First-principles data

SnSb2Te4 [R-3m] by r2SCAN+rVV10 and r2SCAN => average high-frequency dielectric constant ε∞ 41.07